AlBNAs (space group Pmm2) | revPBE (remark: doubtful: it includes the strain energy of another functional's geometry) | ΔE<sub>f</sub>: -0.1 eV atom⁻¹